| compound | symmetry | system | theory | remark | result |
|---|---|---|---|---|---|
| Mg3ZnSi2S8 | #166 | - | r2SCAN | - | harmonic mean of the directional hole effective masses 0.723 mₑ; maximum zone-centre phonon frequency ω_max of the modelled cell 473.5 1/cm; energy relative to the composition-weighted average of Mg2SiS4 and Zn2SiS4 in their Fd-3m forms 2.708 meV atom⁻¹ |
| Cs2Au2ZrS3Se | P1 | - | optB88-vdW | doubtful | harmonic mean of the directional hole effective masses 0.772 mₑ |
| phase III KNO3 | - | ε_biax = -0.5% in the (10-10) plane | PBEsol | - | harmonic mean of the directional hole effective masses 3.364 mₑ; ΔE vs. the undeformed cell 0.223 meV atom⁻¹; mean in-plane normal stress in the tension-positive convention -0.138 GPa |
| Cs4Ca2MgZnAs4 | #121 | - | PBEsol | doubtful | harmonic mean of the directional hole effective masses 1.001 mₑ |
| Mg6ZnSe3Te4 | #160 | - | r2SCAN | - | harmonic mean of the directional hole effective masses 0.502 mₑ |
| Fr2LuAgI6 | #225 | - | OFR2 | - | harmonic mean of the directional hole effective masses 0.521 mₑ |
| LuMgNO | #123 | - | r2SCAN+rVV10 | - | harmonic mean of the directional hole effective masses 0.295 mₑ |
| RbRhSe2 | #166 | - | PBEsol | - | harmonic mean of the directional hole effective masses 1.019 mₑ; arithmetic mean of the Voigt and Reuss shear moduli 31.15 GPa; VRH Young's modulus 79.33 GPa; elastic stiffness constant C11 125.1 GPa; elastic stiffness constant C12 38.42 GPa |